First-principles data

Task: estimate the r²SCAN+D3(BJ)-ATM result for chlorothiazide form I (C7H6ClN3O4S2) (+0.5% biaxial strain in the (001) plane) (remark: doubtful).
Answer: hole mass (harmonic mean over directions) 6.142 m_e

Task: estimate the SOGGA11 result for tetragonal Fe5IrSi2 [P-4m2, tetragonal].
Answer: energy of formation -0.27 eV per atom

Task: estimate the GGA-PBEsol result for cubic BeZrIrAl [F-43m, cubic].
Answer: volume 14.7 Å³ per atom

Task: estimate the r²SCAN result for Sc6Ni2Ru3 [Immm].
Answer: density of states within about 0.4 eV of the Fermi level 0.512 states/eV per atom, shear modulus (Hill average) 46.25 GPa, Young's modulus (Hill average) 122.8 GPa, Poisson's ratio (Hill average) 0.328, longitudinal speed of sound in a polycrystal 5.476 km/s and transverse speed of sound in a polycrystal 2.769 km/s